Compound	System	Method	Remark	Result
Ge(110):F (1 F per top Ge)	etch step (*Ge)(*GeF)GeF2 + HF(g) → (*Ge)GeF3 + *GeHF (HF breaking the Ge-Ge chain bond; once the site has reacted with 1 F2), supercell cross-section 1.36 nm²	rev-vdW-DF2//r2SCAN+rVV10	r2SCAN+rVV10 missed its lab check on barriers	activation energy Ea with respect to the adsorbed reactant state 1.13 eV; transition-state energy minus the sum of the isolated reactant energies 0.75 eV; Ea (reverse) 1.02 eV
α-cristobalite SiO2(101) surface with a single-silanol density of 4.9 nm⁻²	reaction O-ZnMe* + H → O-Zn* + CH4 (ligand's removal by a hydrogen atom; following O-H* + ZnMe2 → O-ZnMe* + CH4; the grafted Zn is bonded to one O of the surface), periodic surface cell, 1.63 nm²	ωB97M-V//r2SCAN+rVV10	not checked against measurements	energy barrier measured from the adsorbed state 0.64 eV; ΔE‡ measured from the infinitely separated reactants 0.68 eV; ΔE‡_rev (adsorbed products) 2.28 eV; overall reaction barrier, maximum energy rise from any state to a subsequent state, including product desorption 0.68 eV